low-cristobalite SiO2(101) (single-silanol coverage: 4.9 nm⁻²), band of the torsion of OH bonded to Si (one mode per cell) at the reacting site after the step O-H* + Si(nPr)(OMe)3 → O-Si(nPr)(OMe)2* + MeOH, computational cell 1.6 nm² in area | r2SCAN+rVV10 (remark: the product may have lower forms) | share of the named motion in the band: 68 %
Si(100)-(2×1) surface made up of H–Si–Si–OH dimers with all OH groups on one side of the row, band of the rock of CH2 bonded to C and N (mixed with the rock of CH3 bonded to C; the lower in wavenumber of 2 such; 3 modes per cell) at the reacting site after the step O-H* + Hf(NEtMe)4 → O-Hf(NEtMe)3* + HNEtMe, computational cell 1.2 nm² in area | r2SCAN+rVV10 (remark: the product may have lower forms) | share of the named motion in the band: 45 %
hydroxyl-covered (0001) face of alpha-Al2O3 with 15.3 bridged OH groups/nm², band of the Al-O stretch of OH bonded to two Al (mixed with the motion of the slab's own bonds; one mode per cell) at the reacting site before the step O-HfCl3* + H2O → O-HfCl2(OH)* + HCl (earlier: HfCl4 binds at O-H and loses Cl as HCl), computational cell 1.4 nm² in area | r2SCAN+rVV10 (remark: less sure, as it couples to atoms that were held) | share of the named motion in the band: 56 %
hydroxylated m-HfO2(-111) (2.3 terminal OH and 2.3 μ-OH per nm²), band of the torsion of OH bonded to Hf (3 modes per cell), computational cell 1.3 nm² in area | r2SCAN+rVV10 | share of the named motion in the band: 70 %